| crystal | space group | system | method | result |
|---|---|---|---|---|
| Ga4Al4TeSe7 | P3m1 | -2% uniaxial strain along [11-20] | HSE06+D3(BJ) | calculated smallest direct gap 1.755 eV; energy relative to the unstrained cell 2.978 meV/atom; uniaxial stress, positive in tension -1.992 GPa |
| Cd₃Mg₂Se₃Te₂ | R3m | -2.4% uniaxial strain along [0001] | PBEsol+D3(BJ) | calculated smallest direct gap 0.501 eV |